First-principles data

Q: What does vdW-DF2 give for SiH₃Cl on Ir(111) with one fcc-hollow O per four surface Ir atoms in a (2×2) arrangement (coverage 0.98 per nm², reacted: split into SiCl (on Ir and O), 2 × H (on Ir) and OH (with O from the surface, unbound), 3 Si-H bonds opened) (remark: not checked against measurements; other products may be lower)?
A: The adsorption energy with surface reaction, referenced to the gas-phase molecule (exothermic negative) is -2.57 eV.